{"formula": "substitutional Ta on Ti sites at the (113) twin boundary of C54-TiSi2", "case": "on the Ti site 3.5 Å from the boundary plane, 1 solute atom per 0.72 nm², a < b < c setting", "xc": "r2SCAN meta-GGA", "remark": "not checked against measurements", "segregation energy from a substitutional site in bulk TiSi2 (negative if bound) [eV]": 0.13}